First-principles data

Q: What does HSE06 with spin-orbit coupling give for LuPS (space group #129)?
A: The band gap by HSE06 with spin-orbit coupling is 0.00 eV.

Task: estimate the HSE06 with spin-orbit coupling result for Ba2AuN (barium gold nitride) (space group #194).
Answer: band gap by HSE06 with spin-orbit coupling 1.08 eV and inversion energy by HSE06 (negative if inverted) 1.16 eV